Simulation summary

Cs₂NiO₃ [Cmcm] | r2SCAN+U | largest site-resolved magnetic moment: 1.86 Bohr magnetons | μ_0M_s: 0.00 T | E(lowest non-FM order) − E(FM): -246 meV per magnetic atom
Mn₃O₈Ta [P1], wavelength: 193 | HSE06 with independent particles | linear absorption coefficient at a wavelength of 193 nm from HSE06 hybrid-functional bands: 99.63 per μm | ε∞ (HSE06-IPA): 5.92